DFT results

At the HSE06 hybrid DFT level, the (11-20) surface plane of TiVC₂ (P6₃/mmc) (4.5 Å film) (remark: doubtful: the cells may be in different spin or electronic states, so their differences needn't come from the stated change) shows a work function of 3.85 eV.
According to HSE06 hybrid DFT, a (110) slab of Ti₅In₄ (about 7 Å thick, with Sn for the outermost In) has a work function of 4.44 eV.
According to optB88-vdW, the (100) surface of BaGa2Ge2 (Cmcm) (8.8 Å film) (remark: doubtful) has a work function of 3.51 eV.
At the N12 level, the (100) surface plane of Ti₆CoCu (I4/mmm) (4.2 Å film) shows a work function of 3.68 eV.
According to DFT (PBEsol), the (100) surface plane of BaAg₂Al₂ (I4/mmm) (4.4 Å film) has a work function of 2.98 eV.
According to rMS-RPBEl, the (100) surface of Mg3Ge2 (P43212) (8.0 Å film) has a work function of 3.68 eV.
According to DFT (PBEsol), the (11-20) surface plane of Ir₃Ni (P-6m2) (5.4 Å film) has a work function of 5.05 eV.
According to r2SCAN meta-GGA, the (010) surface plane of Fe₄Pd₃Ni (C2/m) (5.4 Å film) has a work function of 4.21 eV.
According to r2SCAN+SOC, Li substituting for Pt in a sheet of PtTeSe₄ (25% Li) (remark: doubtful) has a work function of 5.50 eV.
According to WC, the (11-20) surface of Ge2Te3 (R-3m) (10.1 Å film) has a work function of 4.89 eV.
According to r2SCAN meta-GGA, a (110) film of Hf2NbGa (about 7 Å thick, with Al for the outermost Ga) has a work function of 4.49 eV.
According to vdW-DF2, the (10-10) surface plane of ScCuIn (P-62m) (6.3 Å film) has a work function of 4.08 eV.